Calculated properties

DFT-HSE06 run on zincblende SiGe (F-43m), Ge vacancy, an ordered alloy, charge -3, spin 1/2, about C2v symmetry, nucleus: Ge with 4 Si at 2.41 to 2.56 Å, 2.56 Å from the atom with the most spin, mean of 2 alike (remark: a lower, rearranged state exists; the state is in doubt; the isotropic part lacks core polarization) finished: isotropic ⁷³Ge hyperfine constant = -54.5 MHz, b(⁷³Ge) (hyperfine tensor with A∥ = a + 2b) = -3.52 MHz